Calculated properties

Sc2Pt5Zn (100) (space group Pbam), 13.9 Å film | HSE06 | WF: 4.01 eV
Y3Zn2Si4 (001) (space group C2/m), 15.7 Å film | PBEsol | WF: 4.32 eV